Simulation summary

1. Co5BSi2 (I4/mcm), (101) surface, 5.8 Å film: r²SCAN average DOS within approximately ±0.2 eV of the Fermi level 0.426 states/eV per atom, spin polarization around the Fermi energy -7.43 %, maximum spin magnetic moment on a single atom 1.608 μ_B
2. Ba2Ga3Si (P-6m2), Al substituting for Si, 1 in 4: HSE ΔE_sub 0.02 eV
3. ordered GeSb2S0.5Te3.5 (Pm), 2D sheet, 2-layer-thick film: HSE12s+SOC (remark: doubtful) vacuum work function 5.68 eV
4. Nb3B2 (P4/mbm): HISS average DOS within approximately ±0.4 eV of the Fermi level 0.216 states/eV per atom
5. Co5Pt2Pd (R3m), substitutional Ni on the Pt site (Ni_{Pt}) (site 1 of 2), doped with 12.5% nickel: r2SCAN+rVV10 average DOS within approximately ±0.4 eV of the Fermi level 0.876 states/eV per atom, spin polarization around the Fermi energy -66.88 %, total magnetic moment per cell 41.7 μ_B, maximum spin magnetic moment on a single atom 2.102 μ_B
6. La2Co3Ir (R-3m): r2SCAN+rVV10 calculated bandgap 0.00 eV
7. Mn2RuZnN (P4/mmm), neutral missing Ru atom (v_{Ru}), 40 atoms per supercell: HSE average DOS within approximately ±0.4 eV of the Fermi level 0.296 states/eV per atom, total magnetic moment per cell 0.000 μ_B, maximum spin magnetic moment on a single atom 3.569 μ_B
8. RhSbS (P213), (001) slab, film 9.0 angstroms in thickness: sX-LDA calculated lowest direct band-gap energy E_dir 0.619 eV
9. YPdZn (P-62m), (10-10) slab, film 6.2 angstroms in thickness: r2SCAN+D3(BJ) vacuum work function 3.20 eV
10. PtSi2 (Pnnm), substitutional Ir on the Pt site (Ir_{Pt}), 1 in every 8 substituted: optB88-vdW average DOS within approximately ±0.4 eV of the Fermi level 0.340 states/eV per atom
11. CsK2Li3Se3O12 (Imm2): GGA-PBEsol (remark: doubtful: the cell's symmetry or starting geometry may have kept it from a lower structure) effective mass of electrons 0.67 m_0
12. Ba2MgS2I2 (I4/mmm): r²SCAN a 5.012 Å, c lattice constant 17.93 Å